Within PBE+D3(BJ), HfWSi2O8 (C2/m) is found to have an E<sub>f</sub> of -2.52 eV/atom.

In<sub>2</sub>GaAlSe<sub>6</sub> (P-6m2) was studied in r²SCAN+D3(BJ) (remark: doubtful: it includes the strain energy of another functional's geometry), where its E<sub>f</sub> equals -0.61 eV/atom.

Within GGA-PBEsol, Ni<sub>3</sub>Ag<sub>3</sub>Sn<sub>2</sub> (P4mm) (at 6 GPa) is found to have a cell volume per atom of 14.6 Å^3/atom.

antiperovskite Cu<sub>3</sub>PdN (-1.5% biaxial strain in the (110) plane) was studied in GGA-PBEsol, where its density of states N(E) averaged over approximately E<sub>F</sub> ± 0.2 eV equals 0.108 states/eV per atom, its strain energy equals 4.454 meV/atom and its mean in-plane stress σ<sub>∥</sub> (positive = tensile) equals -4.378 GPa.

Within PBE+U, GdTi<sub>3</sub>F<sub>15</sub> (R3m) is found to have a theoretical band gap on the k-point mesh, which may exceed the true gap (0 if below 0.1 eV) of 4.23 eV.

Within GGA-PBE, HfRhGe (P-62m) is found to have an E<sub>f</sub> of -0.86 eV/atom.

Within PBE+D3(BJ), AlIn<sub>5</sub>As<sub>6</sub> (Cm) is found to have a cell volume per atom of 27.7 Å^3/atom.

Within GGA-PBE, LiInPCl (P-6m2) is found to have an E<sub>f</sub> of -0.38 eV/atom.

Within MACE-MPA-0 (machine-learned potential), Pb<sub>2</sub>SeTe (P4mm) (-1% uniaxial strain along [001]) is found to have a lowest ω<sub>opt</sub>(Γ) (< 0 if imaginary) of -41.28 cm^-1.

Li6S2HI (C2) (-1.5% biaxial strain in the (001) plane) was studied in HSE06@PBE, where its theoretical min. direct gap equals 4.781 eV.

PtNi5Al2 (R-3m) was studied in PET-OMat-S (machine-learned potential), where its C11 equals 292.1 GPa, its C12 equals 149.2 GPa, its C13 equals 118.6 GPa, its C33 equals 324.5 GPa and its C44 equals 28.74 GPa.

Within GGA-PBEsol, MnFe<sub>2</sub>Co<sub>2</sub> (Fmmm) is found to have a cell volume per atom of 10.9 Å^3/atom.